First-principles data

Within r²SCAN+rVV10, W₅Na₄S₂₀ (space group P1, No. 1) is found to have a formation energy per atom of -0.72 eV atom⁻¹.
PbPt₂₄Ni₇ (space group Pm-3m, No. 221) was studied in r²SCAN, where its formation energy per atom equals -0.07 eV atom⁻¹.
Mg₅In₂Ga₄O₂₄P₄ (space group C2/m, No. 12) was studied in r²SCAN, where its formation energy per atom equals -2.47 eV atom⁻¹.
Within r²SCANh, Ta₃Y₈PbO₂₁ (space group P1, No. 1) is found to have a formation energy per atom of -3.51 eV atom⁻¹.
UNi₁₆Si₇O₃₂ (space group P-43m, No. 215) was studied in r²SCAN+U, where its formation energy per atom equals -2.05 eV atom⁻¹.
perovskite RhCeO₃ was studied in r²SCAN+U, where its formation energy per atom equals -2.48 eV atom⁻¹.
Within r²SCAN, Zr8Ru2N5 (space group P-3m1) is found to have a formation energy per atom of -1.33 eV atom⁻¹.
Zn₈Mg₃SiTe₁₂ (space group P1, No. 1) was studied in HSEsol, where its formation energy per atom equals -0.56 eV atom⁻¹.
Within r²SCAN, CoLa₂LiO₆ (space group R-3, No. 148) is found to have a formation energy per atom of -2.59 eV atom⁻¹.
Au₄Pd₄NiTa (space group Cmmm, No. 65) was studied in PBEsol, where its formation energy per atom equals -0.26 eV atom⁻¹.
MgHf2N3 (space group Pnma) was studied in r²SCAN, where its formation energy per atom equals -1.77 eV atom⁻¹.
W₄Ta₅C₁₀ (space group P-1, No. 2) was studied in r²SCAN, where its formation energy per atom equals -0.18 eV atom⁻¹.
Zn8RhGe6TaO24 (space group P-1) was studied in r²SCANh, where its formation energy per atom equals -1.74 eV atom⁻¹.
PtNi₉W₂ (space group I4/mmm, No. 139) was studied in r²SCAN, where its formation energy per atom equals -0.07 eV atom⁻¹.
Zr4WMoC2N2 (space group Pmma) was studied in r²SCAN, where its formation energy per atom equals -1.21 eV atom⁻¹.
V₁₂O₁₉ (space group P-1, No. 2) was studied in r²SCAN, where its formation energy per atom equals -2.59 eV atom⁻¹.
Within r²SCAN, CuAsTe (space group P2₁3, No. 198) is found to have a formation energy per atom of 0.07 eV atom⁻¹.
Tl2SrTe2 (space group R-3m) was studied in optB86b-vdW, where its formation energy per atom equals -0.86 eV atom⁻¹.
NaTaW2N4 (space group P63/mmc) was studied in r²SCAN+rVV10, where its formation energy per atom equals -0.90 eV atom⁻¹.
Within r²SCAN, Ce₃C₂N (space group P-3m1, No. 164) is found to have a formation energy per atom of -0.69 eV atom⁻¹.
Within r²SCAN, Co₂TbAs₂ (space group I4/mmm, No. 139) is found to have a formation energy per atom of -0.73 eV atom⁻¹.
Within r²SCAN, V15CuC16 (space group Im-3m) (no spin) is found to have a formation energy per atom of -0.39 eV atom⁻¹.
W7N8 (space group P63/mmc) was studied in r²SCAN, where its formation energy per atom equals -0.39 eV atom⁻¹.
LiTaB₂O₆ (space group R-3, No. 148) was studied in HSE06, where its formation energy per atom equals -2.61 eV atom⁻¹.